Calculated properties

| compound | space group | case | theory | remark | result |
|---|---|---|---|---|---|
| surface obtained by adsorbing 1.7 HBr per nm² on the bare (101) face of anatase TiO2 | - | 1.16 nm² surface cell | rev-vdW-DF2//r²SCAN+rVV10 | - | shift of the vacuum level from the unmodified surface (against the potential deep in the slab) 0.50 eV |
| SiClBr⁻ formation by electron attachment to gas-phase SiClBrI with loss of a neutral iodine atom | - | - | CCSD(T)//ωB97X-D3(BJ) | not checked against measurements | thermochemical threshold energy at 0 K 0.01 eV |
| gas-phase bond cleavage in TaO(NH2)3⁻ yielding Ta(NH2)3 + O⁻ | - | - | ωB97M-V//ωB97X-D3(BJ) | not checked against measurements; the ion is at best metastable; a dipole-bound anion wouldn't show in this basis | dissociation energy at 0 K 6.50 eV |
| Ca-substituted m-phase ZrO2 (P21/c) with a Ca cation fraction of 3.12% and a compensating O-vacancy fraction of 1.56% | - | film constrained in plane to the (001) net of the polar phase, biaxially strained by +2%, own lowest-energy orientation, alloy modeled by one Zr31CaO63 SQS | r²SCAN+rVV10 | not checked against measurements | energy relative to the polar Pca21 film -59.0 meV per formula unit |
| MgGa2 | Pbam | r2SCAN-optimized geometry with lattice parameters c < a < b | r²SCAN + spin-orbit coupling + Boltzmann transport with a constant relaxation time | the same calculation in r2SCAN missed its lab check on Hall coefficients for a constant mean free path; so anisotropic that a polycrystal's value can lie far from the mean | ordinary weak-field Hall coefficient at 295 K (negative if electron-like) (field along a) 1.45 ×10⁻¹⁰ m³/C; ordinary weak-field Hall coefficient at 295 K (negative if electron-like) (field along b) -0.153 ×10⁻¹⁰ m³/C; ordinary weak-field Hall coefficient at 295 K (negative if electron-like) (field along c) 8.34 ×10⁻¹⁰ m³/C; ordinary weak-field Hall coefficient at 295 K (negative if electron-like) (averaged over directions) 3.21 ×10⁻¹⁰ m³/C |
| hydrogen interstitial (H_i) in a-In-Sn-Zn-O with In:Sn:Zn = 3:1:2 | - | H bound to Zn/Sn at 1.64/1.85 Å, q = 0, no O closer to H than the one at 2.17 Å | r2SCAN | a learned potential made the glass | Bader charge of H -0.27 e |
| amorphous Ga-Zn-O with Ga:Zn = 1:1 | - | O atom (bonded to 2 Ga and 2 Zn; 3.02 Å from the defect) at interstitial H (charge -1; as a hydroxyl; nearest metals Ga at 2.4 Å, Zn at 2.4 Å, Zn at 2.7 Å, Zn at 3.1 Å and Zn at 3.2 Å) | r2SCAN | such values missed their lab check; a learned potential made the glass; metals trap two of the electrons, and in HSE06 such forms are almost never as stable as charge +1; includes a lasting rearrangement of the glass | quadrupole coupling C_Q of ¹⁷O 2.79 MHz; field-gradient asymmetry η 0.86 |
| bare Cu(111) | - | isopropanol adsorbed, 0.88 nm² cell | transition-state theory on rev-vdW-DF2//r²SCAN+rVV10 | this method missed its lab check on desorption | Arrhenius activation energy of molecular desorption (250 °C) 0.43 eV; log10 of the rate constant of molecular desorption in s⁻¹ (150 °C) 11.1; log10 of the rate constant of molecular desorption in s⁻¹ (250 °C) 12.1; log10 of the rate constant of molecular desorption in s⁻¹ (350 °C) 12.7; log10 of the rate constant of molecular desorption in s⁻¹ (450 °C) 13.2 |
| reaction Ru(acac)2* → Ru(acac)* + acac* on Al-terminated RuAl(100) | - | acac: acetylacetonate | rev-vdW-DF2 | - | Ru-C distance in the transition state (breaking bond) 3.15 Å; magnitude of the transition state's imaginary frequency (rigid slab) 59 cm-1; net Bader charge on the adsorbate in the transition state -3.64 e; zero-point correction to the forward barrier -0.01 eV |
| (2×2)-O_hcp/Ru(0001) at θ_O = 0.25 | - | O atom (bonded to C, and to Ru of the surface) of intact adsorbed acetone, at a coverage of 0.99/nm² | r²SCAN+rVV10 | - | bond length O-C 1.23 Å; bond length O-Ru (to the surface) 2.11 Å; height above the adsorbate-free surface's top heavy atom 0.9 Å |
| wurtzite BeO | - | vacancy–vacancy complex (V_O–V_O), most favourable atomic arrangement for each defect charge | DD-r²SCAN | not checked against measurements | transition level above valence band (+1/0) 5.40 eV; pressure coefficient of the transition level's height above the valence band (+1/0) -20 meV/GPa; pressure coefficient of the transition level's depth below the conduction band (+1/0) 71 meV/GPa |
| Al-terminated CsCl-type NiAl(111) with one adsorbed N atom per cell | - | 128 Å² surface cell | r2SCAN | - | mean Al-N bond length between added atoms and the substrate 1.94 Å; mean Ni-N bond length between added atoms and the substrate 1.88 Å |
| Ge–Ge bond-breaking reaction of N(CH3)4⁺/OH⁻ with GeH2(GeH3)-GeH3, a cluster model for germanium, in water | - | reactants plus 3 explicit H2O, preformed etchant complex conc. 1 M, direct non-adduct route | r²SCAN-D4/SMD//B3LYP-D4 | this method missed its lab check; no saddle was found, so a constrained structure stands in for it | Gibbs energy of the first transition state relative to the separated reactants (Ge-O forms, Ge-Ge breaks and H transfer, 25 °C) 95.7 kJ/mol |
| an O vacancy with added 2 F near the interface of amorphous Al2O3 on amorphous InGaZnO4 | - | 2.5 Å into the amorphous InGaZnO4 from interface 2 | HSE06 | one site in one model; not checked against measurements | binding energy (positive if bound) relative to 2 free F atoms (charge 0 before and after) 8.64 eV; binding energy (positive if bound) relative to 2 free F atoms (Fermi level at the CBM of amorphous InGaZnO4) 8.64 eV |
| a-InGaZnO4 (cooling rate 270 K/ps) | - | O atom (bonded to 3 In and 1 Ga; 2.68 Å from the defect) at interstitial H (charge -1; as H on metal; nearest metals Ga at 1.6 Å, Ga at 2.3 Å, In at 2.5 Å, Ga at 3.0 Å and Ga at 3.2 Å) | LAK on r²SCAN geometries | such values missed their lab check; a learned potential made the glass; usually not the lowest form at this charge | quadrupole coupling C_Q of ¹⁷O -2.90 MHz |
| amorphous Al2O3 with 7.2 OH per nm² | - | reaction OH* + BuNH2 → C4H10N* + H2O (BuNH2 = butylamine), 1.11 nm² cell | r²SCAN+rVV10 | this method missed its lab check on barriers; one patch of a glass that a learned potential made; the slab has a lower form | activation barrier (from the adsorbed state) 1.69 eV; transition-state energy (relative to the separated reactants) 0.02 eV |
| gaseous CFI3 | - | name: fluorotriiodomethane | binary-encounter-Bethe (BEB) theory on Hartree-Fock orbitals with an ωB97M-V threshold | not checked against measurements | electron-impact ionization rate coefficient (Maxwellian electrons, kT = 2 eV) 7.9e-16 m³/s; electron-impact ionization rate coefficient (Maxwellian electrons, kT = 3 eV) 5.8e-15 m³/s; electron-impact ionization rate coefficient (Maxwellian electrons, kT = 5 eV) 3.3e-14 m³/s; electron-impact ionization rate coefficient (Maxwellian electrons, kT = 10 eV) 1.5e-13 m³/s |
| α-quartz SiO2 | P3221 | Ge on Si's site next to N on O's site, charge 0, C1 symmetry | RPBE at r²SCAN's lattice | - | bond length N-Si (at the defect) 1.729 Å |
| In2O3 in the amorphous phase | - | In atom (bonded to 6 O at 2.09 to 2.54 Å), defect-free, melt-quenched sample 2 | LAK on r²SCAN geometries | such values missed their lab check, which had only other elements; a learned potential made the glass | quadrupole coupling C_Q of ¹¹⁵In 186 MHz |
| a-In–Ga–Zn–O with cation ratio In:Ga:Zn = 1:4:1 | - | O atom (bonded to 4 Ga at 1.95 to 2.12 Å), defect-free, melt-quenched sample 2 | LAK on r²SCAN geometries | such values missed their lab check; a learned potential made the glass | quadrupole coupling C_Q of ¹⁷O 3.00 MHz |
| gaseous AlEt3 | - | name: triethylaluminium | binary-encounter-Bethe (BEB) theory on Hartree-Fock orbitals with an ωB97M-V threshold | not checked against measurements | electron-impact ionization rate coefficient (Maxwellian electrons, kT = 2 eV) 6.1e-16 m³/s; electron-impact ionization rate coefficient (Maxwellian electrons, kT = 3 eV) 4.5e-15 m³/s; electron-impact ionization rate coefficient (Maxwellian electrons, kT = 5 eV) 2.8e-14 m³/s; electron-impact ionization rate coefficient (Maxwellian electrons, kT = 10 eV) 1.5e-13 m³/s |
| NiAs-type CuSn | - | r2SCAN-relaxed structure | LAK + Boltzmann transport with a constant mean free path | the same calculation in r2SCAN missed its lab check | ordinary weak-field Hall coefficient at 295 K (negative if electron-like) (field along a) -0.201 ×10⁻¹⁰ m³/C; ordinary weak-field Hall coefficient at 295 K (negative if electron-like) (field along c) -0.833 ×10⁻¹⁰ m³/C; ordinary weak-field Hall coefficient at 295 K (negative if electron-like) (averaged over directions) -0.412 ×10⁻¹⁰ m³/C |
| a-In–Ga–Zn–O with cation ratio In:Ga:Zn = 4:1:1 | - | O atom (bonded to 2 Ga and 1 Zn; 2.82 Å from the defect) at an O vacancy holding one H (charge -1; as H on metal; the missing O was bonded to 3 In and 1 Ga; nearest metals In at 2.2 Å, In at 2.2 Å, Ga at 2.6 Å, In at 2.9 Å and In at 3.0 Å) | LAK on r²SCAN geometries | such values missed their lab check; a learned potential made the glass; metals trap two of the electrons, and in HSE06 such forms are almost never as stable as charge +1; includes a lasting rearrangement of the glass | quadrupole coupling C_Q of ¹⁷O 3.65 MHz |
| m-HfO2 | - | Co at the Hf position (Co_Hf), spin magnetic moments of 3 and 2 μB in charge states +2 and +1, respectively, metastable in charge state +2 | HSE06 | the same atoms are lower as another defect; the spin is unsure; the host also self-traps holes; from an extrapolated curve; such barriers missed their lab check, and real ones can be far lower | classical capture barrier from the configuration-coordinate curves (hole capture at charge +1) 0.18 eV; Marcus capture barrier (hole capture at charge +1) 0.20 eV |